Simulation summary

compound, case, functional, remark, bond length Si-H (q = 0) [Å], "harmonic Si-H stretch wavenumber, charge state 0 [cm^-1]", "anharmonic Si-H stretch vibration wavenumber, q = 0 [cm^-1]", harmonic ν(Si-D) at q = 0 [cm^-1], anharmonic Si-D stretch wavenumber at charge state 0 [cm^-1]
Si vacancy with added H near the interface of SiO2 on Si(001) (model 3), "in the silicon, 3.4 Å away from interface 1", r2SCAN meta-GGA, one site in one model; its rebonding leaves an atom further out short of a bond; this method missed its lab check, 1.491, 2106, 2005, 1516, 1463